According to optB86b-vdW, a film, in (110) orientation, of Ir1 Mg1 Sc2 (thickness t ≈ 9 Å (ordered-cell indices), Ru substitution at the outermost Ir sites) (remark: doubtful) has a density of states within about 0.2 eV of the Fermi level of 0.882 states/eV per atom.
According to PBEsol, a (110)-oriented surface of tetragonal Al4 Ir5 W1 in P4/mmm, #123 (8.2-Å-thick slab) (remark: doubtful) has a density of states within about 0.2 eV of the Fermi level of 0.580 states/eV per atom.
According to PBEsol, a (010)-oriented surface of orthorhombic Au2 Cu1 Sn3 in Cmcm, #63 (11.2-Å-thick slab) has a density of states within about 0.2 eV of the Fermi level of 0.478 states/eV per atom.
At the LDA level, a (110)-oriented surface of tetragonal Co1 Ir2 Pt1 in P4mm, #99 (7.6-Å-thick slab) shows a density of states within about 0.2 eV of the Fermi level of 1.566 states/eV per atom, a spin polarisation near the Fermi level of -13.03 % and a largest spin moment on one atom of 1.451 μB.